Calculated properties

crystal	symmetry	theory	net magnetic moment [μB/atom]
Bi2 O13 V4	No. 36	r²SCAN+rVV10	0.00
Al2 Hg1 O4	No. 227	HSEsol	0.00
C8 Sc4 Zr5	No. 2	DFT-r2SCAN	0.00
Hf1 O4 Zr1	No. 4	DFT-r2SCAN	0.00
Pt2 Rb1 Zn3	No. 63	DFT-r2SCAN	0.00
KY2CuTeSe3	Cmcm	r²SCAN+rVV10	0.00
Cu1 Ni2 Si1	No. 139	DFT-PBEsol	0.00
NbPt	Pmmm	DFT-r2SCAN	0.00
O2 Pb1 Sc1	No. 166	DFT-r2SCAN	0.00
Zr5N6	P63/mmc	DFT-r2SCAN	0.00
As5 Se4 Ta18	No. 129	r²SCAN+rVV10	0.00
InO(OH)	Pmn21	DFT-HSE06	0.00